Computed values

1. parallel WS2 bilayer whose stacking order changes from AbA BcB to AbA CaC as one layer slides over the other, at -1% biaxial strain, sites lettered from the bottom, anions in capitals: rev-vdW-DF2 (remark: the same calculation in r2SCAN+rVV10 missed its lab check; sensitive to the choice of valence shells) domain wall (DW) width (shear type, Frenkel-Kontorova estimate) 4.37 nm
2. antiparallel-stacked PtSe2 bilayer (interlayer sliding, AbC AcB → AbC BaC), under a vertical pressure of 8 GPa, sites lettered from the bottom, anions in capitals: r2SCAN+rVV10 (remark: this method missed its lab check) domain wall (DW) width (shear type, Frenkel-Kontorova estimate) 1.66 nm